[rev-vdW-DF2//r2SCAN+rVV10] amorphous HfO2 with 6.7 OH per 100 Å² of surface, reaction O-H* + Mo(NMe2)4 → O-Mo(NMe2)3* + HNMe2 (Mo(NMe2)4 = tetrakis(dimethylamido)molybdenum), 1.19 nm² periodic slab model (remark: r2SCAN+rVV10 missed its lab check on barriers; a spin crossing wasn't calculated; a structure isn't fully relaxed; its electronic state is in doubt; one patch of a glass that a learned potential made; the path was followed in a higher electronic state): ΔE‡ (from the adsorbed state) = 0.15 eV